DFT results

DFT (r2SCAN) gives hexagonal Cu (space group P6/mmm, hexagonal) a calculated bandgap energy of 0.00 eV. When Cu (Fm-3m) is measured, the band gap is 0 eV (a metal, no gap).
DFT (PBEsol) gives monoclinic Hg4Mg2S4TeSe (space group Cm, monoclinic) a ΔEf of -0.50 eV/atom.